{"formula": "cubic rubidium auride", "sg": "No. 221", "case": "-4.5% (001) biaxial strain", "xc": "revPBE", "E_strained − E_unstrained [meV/atom]": 12.14, "⟨σ_∥⟩ (tension positive) [GPa]": -1.227}
{"formula": "sulvanite-type copper vanadium telluride", "xc": "MACE-MPA-0+D3(BJ) (machine-learned potential)", "volume per atom [Å^3/atom]": 23.9}
{"formula": "rhombohedral Bi1 Cd1 Sb1 Sn1", "sg": "No. 160", "case": "+1.5% biaxial (0001) strain at constant perpendicular cell length", "xc": "DFT (PBEsol)", "electronic density of states near the Fermi level (within about 0.2 eV) [states/eV per atom]": 0.191, "E_strained − E_unstrained [meV/atom]": 4.683, "⟨σ_∥⟩ (tension positive) [GPa]": 1.442}
{"formula": "ZrBr4", "sg": "P2/c", "case": "-1.5% biaxial strain in the (001) plane", "xc": "GLLB-SC", "remark": "doubtful", "orientationally averaged effective hole mass (harmonic average) [m₀]": 1.275}
{"formula": "monoclinic ordered Ge0.25Si0.75O2", "sg": "No. 5", "case": "+1.5% (001) biaxial strain", "xc": "HSE06@PBE", "calculated energy band gap [eV]": 6.35}
{"formula": "wurtzite-stannite MgCu2SiSe4", "xc": "DFT (r2SCAN)", "electron band mass [m₀]": 0.17}
{"formula": "monoclinic ordered Ge0.8Si0.2", "sg": "No. 12", "case": "+1.6% (100) biaxial strain", "xc": "DFT (PBE)", "volume per atom [Å^3/atom]": 23.8}
{"formula": "tetragonal Pb3 Se1 Sn1 Te3", "sg": "No. 123", "xc": "SCAN", "remark": "without LO-TO splitting", "maximum zone-center phonon frequency (no LO-TO splitting) [cm^-1]": 130}
{"formula": "trigonal Mg1 Mn1 Te2", "sg": "No. 156", "xc": "DFT-LDA", "remark": "not the ground state; without LO-TO splitting", "maximum zone-center phonon frequency (no LO-TO splitting) [cm^-1]": 263}
{"formula": "rhombohedral ordered LiTa0.5Nb0.5O3", "sg": "No. 148", "case": "uniaxial strain ∥ [11-20]: +1.5%", "xc": "PET-MAD-S 1.6 (machine-learned potential)", "volume per atom [Å^3/atom]": 10.7}
{"formula": "zinc-blende aluminum monophosphide", "case": "uniaxial strain ∥ [110]: +2.4%", "xc": "PET-OMat-S+D3(BJ) (machine-learned potential)", "E_strained − E_unstrained [meV/atom]": 4.220, "uniaxial stress (tension positive) [GPa]": 2.793}
{"formula": "cubic lanthanum monoxide", "sg": "No. 225", "xc": "PET-OMat-S (machine-learned potential)", "G_H [GPa]": 49.38, "VRH-averaged elastic modulus E [GPa]": 130.3, "elastic constant C11 [GPa]": 232.5, "elastic constant C12 [GPa]": 63.95, "elastic constant C44 [GPa]": 33.99}
{"formula": "hexagonal Re1 Se4 Ta1", "sg": "No. 187", "case": "at 1.5 gigapascals", "xc": "PBE+D3(BJ)", "volume per atom [Å^3/atom]": 19.7}
{"formula": "MgRh6P4", "sg": "P-6m2", "case": "+2% biaxial strain in the (0001) plane", "xc": "DFT (r2SCAN)", "relative change in the (0001) interplanar spacing [%]": -2.446}
{"formula": "B2 CoGa", "sg": "Pm-3m", "case": "-3.6% uniaxial strain along [110]", "xc": "DFT (r2SCAN)", "electronic density of states near the Fermi level (within about 0.2 eV) [states/eV per atom]": 0.514, "Fermi velocity averaged over the Fermi surface [10⁵ m/s]": 3.120, "E_strained − E_unstrained [meV/atom]": 9.970, "uniaxial stress (tension positive) [GPa]": -6.732}
{"formula": "orthorhombic ordered Ta0.5Nb0.5As0.5P0.5", "sg": "No. 44", "xc": "DFT (PBEsol)", "unit cell dimension a [Å]": 3.346, "unit-cell parameter b [Å]": 3.405, "c lattice constant [Å]": 11.44, "mass density [g cm⁻³]": 9.675, "mean NN distance [Å]": 2.538, "shortest P–neighbor distance in the first coordination shell [Å]": 2.511}
{"formula": "RuNi", "sg": "P4/mmm", "case": "+1.5% shear strain between [001] and [100]", "xc": "DFT (PBEsol)", "electronic density of states near the Fermi level (within about 0.2 eV) [states/eV per atom]": 1.366, "Fermi velocity averaged over the Fermi surface [10⁵ m/s]": 3.707, "E_strained − E_unstrained [meV/atom]": 1.606, "shear stress σ_s [GPa]": 2.937}
{"formula": "Cd3SeTe2", "sg": "P3m1", "xc": "DFT (PBEsol)", "remark": "doubtful: the gap is so narrow that the bands may be inverted", "electron band mass [m₀]": 0.04}
{"formula": "cubic tritin tetranitride", "sg": "No. 220", "xc": "DFT (PBE)", "calculated energy band gap [eV]": 0.24, "experiment": "Sn3N4 (γ, spinel, Fd-3m): band gap 1.55 eV"}
{"formula": "orthorhombic Si4 Ti3 W1", "sg": "No. 25", "case": "+0.5% (001) biaxial strain", "xc": "DFT (PBE)", "longest Ti bond length in the first coordination shell [Å]": 3.026, "relative change in the (001) interplanar spacing [%]": -0.481}
{"formula": "rhombohedral Cr1 Fe1 O3", "sg": "No. 148", "case": "uniaxial strain ∥ [0001]: -2.4%", "xc": "DFT (PBE)", "volume per atom [Å^3/atom]": 9.9}
{"formula": "Zr2Pd5Zn5", "sg": "Cm", "xc": "DFT (PBE)", "shortest Pd–neighbor distance in the first coordination shell [Å]": 2.481, "longest Pd bond length in the first coordination shell [Å]": 3.170}
{"formula": "B2 IrAl", "sg": "Pm-3m", "xc": "vdW-DF-cx", "remark": "doubtful", "electronic density of states near the Fermi level (within about 0.2 eV) [states/eV per atom]": 0.242}
{"formula": "rhombohedral Li16 Nb1 O1 P8 Ta1", "sg": "No. 146", "xc": "DFT (PBEsol)", "electron band mass [m₀]": 0.62}
{"formula": "monoclinic Pt1 Si4 Ti2 Zr1", "sg": "No. 6", "xc": "DFT (PBE)", "volume per atom [Å^3/atom]": 15.6}
{"formula": "ellisite (Tl3AsS3)", "case": "at 4 gigapascals", "xc": "DFT (r2SCAN)", "T_m [K]": 906.5, "experiment": "Tl3AsS3 (R3m): melting point 295 °C (incongruent, decomposes on fusion, freezing-point curves)"}
{"formula": "Si2GeN4", "sg": "P21/m", "case": "+1% uniaxial strain along [100]", "xc": "DFT (PBE)", "orientationally averaged effective hole mass (harmonic average) [m₀]": 1.112}
{"formula": "tetragonal Br6 Cs2 In1 Li1", "sg": "No. 139", "xc": "DFT (PBE)", "volume per atom [Å^3/atom]": 34.0}
{"formula": "trigonal C1 N2 Nb1 W2", "sg": "No. 156", "xc": "DFT (PBEsol)", "volume per atom [Å^3/atom]": 10.4}
{"formula": "rhombohedral I4 Pb1 Sn1", "sg": "No. 166", "xc": "rev-vdW-DF2", "orientationally averaged effective hole mass (harmonic average) [m₀]": 0.849, "G_H [GPa]": 6.96, "VRH-averaged elastic modulus E [GPa]": 17.90, "elastic constant C11 [GPa]": 25.85, "elastic constant C12 [GPa]": 9.64}
{"formula": "orthorhombic La2 Li2 Pb1 Si2", "sg": "No. 36", "xc": "PET-OMat-S (machine-learned potential)", "lowest ω_opt(Γ) (< 0 if imaginary) [cm^-1]": 47.83}
{"formula": "HAsO3", "sg": "R-3", "xc": "PBE+D3(BJ)", "volume per atom [Å^3/atom]": 9.1}